BaSrTiZrO6 in F-43m, substitutional Ta on the Ti site, 1 in every 4 substituted / GGA-PBEsol / lattice parameter along the a axis 8.133 Å / average distance from the dopant site to its 6 nearest neighbors 1.981 Å / atomic volume change ΔΩ/Ω_0 1.296 %
FeSi-type RuGe / GGA-PBE / lattice parameter along the a axis 4.888 Å / ρ 9.878 g/cm³ / average nearest-neighbour interatomic distance 2.470 Å / minimum nearest-neighbour distance 2.470 Å [expt.: a = 4.846 Å (FeSi type, x-ray diffraction)]
CdZnGeO4 in Imma / GGA-PBEsol / lattice parameter along the a axis 5.983 Å / b 6.080 Å / c 8.899 Å / ρ 6.451 g/cm³ / average nearest-neighbour interatomic distance 1.966 Å / average distance from Cd to its 4 nearest neighbors 2.142 Å
In3GaSe3S in P3m1 / r²SCAN+D3(BJ) / lattice parameter along the a axis 3.914 Å / c 16.57 Å